crystal & system & method & remark & C 1s binding energy (referenced to the vacuum level of the adsorbate-free surface, calibrated to one measured line) [eV] \\
\hline
α-cristobalite SiO2(101) with 4.9 Q³ silanols/nm² & C atom (in C10H26HfN3; bonded to 3 H and C; one of 5 alike) of the adsorbed product of the step O-Hf(NEt2)3* → O-Hf(NHEt)(NEt2)2* + CH2=CH2 (earlier: Hf(NEt2)4 binds at O-H and loses NEt2 as HNEt2), areal coverage of 0.61 per square nanometer & HSE06 ΔSCF on r²SCAN+rVV10 geometries & its lab check passed, but had no case like this; the product may have lower forms & 289.92 \\